- Tl2Si2O5 (Fm-3m): G₀W₀@r2SCAN, with spin-orbit coupling where it matters, at 300 K G0W0 hole density-of-states effective mass 6.00 m_e